CFCOH* dissociation to CFCO* + H* at the (0001) surface of ruthenium | harmonic transition-state theory on RPBE//rev-vdW-DF2 | log₁₀ of the forward rate constant kf (s⁻¹) at 200 °C 1.9 | log₁₀ of the forward rate constant kf (s⁻¹) at 300 °C 3.9 | log₁₀ of the forward rate constant kf (s⁻¹) at 400 °C 5.3 | lg(k_rev/s⁻¹) at 300 °C, site-normalised, unit coverages 1.7 | log10 of the reactive sticking probability at 300 °C 0.0